First-principles data

crystal, space group, functional, remark, result
Ba5Ir2, C2/c, r²SCAN, "metallic, and in good metals electrons carry most of the heat", ratio of bulk to shear moduli (K/G) 2.42; vl 2.21 km/s; transverse acoustic velocity 1.14 km/s; average elastic wave velocity vm 1.28 km/s; Debye temperature TD 113 K; minimal lattice thermal conductivity (k_min) 0.22 W m-1 K-1
C12H9Ag3As2N2O12, P-1, r2SCAN+rVV10 shifted to the HSE06 gap, -, calculated absorption onset relative to the band gap 0.20 eV; optical absorption edge at 10 μm⁻¹ (direct transitions only) 3.77 eV; direct absorption coefficient at 589 nm 0.00 per μm; photovoltaic efficiency limit of a 0.5 μm film from direct optical transitions 11.1 %